DFT results

* TaFeF6 (#225), [001] axis strained uniaxially by -1%: r2SCAN+rVV10 atomic volume 16.1 Å³ per atom
* AlInPSb (#156): DFT-PBEsol G_VRH 28.74 GPa, E_VRH 74.14 GPa, elastic stiffness constant C11 100.7 GPa, elastic stiffness constant C12 42.00 GPa, elastic stiffness constant C13 30.53 GPa, elastic stiffness constant C33 121.8 GPa
* RhAgCaH6 (#216), [001] axis strained uniaxially by +1.5%: DFT (LDA) calculated lowest direct bandgap 3.033 eV
* InHCl (#139), at 6 GPa: HISS (remark: without LO-TO splitting) highest-frequency Γ mode without LO–TO splitting 4400 cm-1
* MoNbZr (#74): DFT-PBEsol calculated energy band gap 0.00 eV
* Cu2InAlSe4 (I-4): DFT-HSE06 a 5.733 Å, lattice parameter c 11.38 Å, density ρ 5.193 g/cc, nearest-neighbor distance averaged over all atoms 2.444 Å, shortest center-to-vertex distance in the In coordination polyhedron 2.598 Å, largest In–ligand distance in the first coordination shell 2.598 Å
* SrGe2Br6 (#12): r2SCAN+rVV10 electron effective mass 0.62 m0
* Sr2ZrTiO6 (C2/m), +0.8% biaxial strain in the (001) plane: LDA+U calculated energy band gap 2.78 eV